Formula & Symmetry & Method & Δn (HSE06) & n (HSE06) \\
\hline
monoclinic RbTlC$_{4}$O$_{4}$ & #8 & HSE06, on the structure from r²SCAN, of the electrons alone, at long wavelengths & 0.346 & 1.756 \\
NaCd(SCN)3 & P63/m & HSE06, on the structure from r²SCAN, of the electrons alone, at long wavelengths & 0.226 & 1.587 \\
cubic Cs$_{2}$HfCl$_{6}$ & #225 & HSE06, on the structure from r²SCAN+rVV10, of the electrons alone, at long wavelengths & 0.000 & 1.681 \\
hexagonal K$_{3}$Ta$_{3}$O$_{6}$(BO$_{3}$)$_{2}$ & #189 & HSE06, on the structure from r²SCAN, of the electrons alone, at long wavelengths & 0.045 & 1.908 \\